First-principles data

Task: estimate the MACE-MPA-0+D3(BJ) (machine-learned potential) result for YGaAl2N4 (space group Pmm2) (+3.6% uniaxial strain along [010], other dimensions held) (remark: without LO-TO splitting).
Answer: ω_max(Γ) 658 cm^-1

Task: estimate the PET-MAD-S 1.6 (machine-learned potential) result for TaPt2 (space group Immm) (+1.2% shear strain between [100] and [010]) (remark: without LO-TO splitting).
Answer: ω_max(Γ) 166 cm^-1

Q: What does r2SCAN+D3(BJ) give for CdSbO2F (space group P21/m) (+0.5% biaxial strain in the (100) plane) (remark: without LO-TO splitting)?
A: The ω_max(Γ) is 672 cm^-1.

Q: What does DFT-LDA give for NaBrF2 (space group P63/mmc) (remark: without LO-TO splitting)?
A: The ω_max(Γ) is 539 cm^-1.

Q: What does r²SCAN give for LaYCN2O2 (space group P3m1) (at 5 GPa) (remark: without LO-TO splitting)?
A: The ω_max(Γ) is 2147 cm^-1.

Q: What does optB88-vdW give for SrNi2As2 (space group I4/mmm) (+3% biaxial strain in the (100) plane, other dimensions held) (remark: without LO-TO splitting)?
A: The ω_max(Γ) is 222 cm^-1.

Q: What does HSE give for CaMgZnAl (space group F-43m) (at 3 GPa) (remark: without LO-TO splitting)?
A: The ω_max(Γ) is 276 cm^-1.

Q: What does r²SCAN give for BaLa2SnO6 (space group R3) (remark: without LO-TO splitting)?
A: The ω_max(Γ) is 568 cm^-1.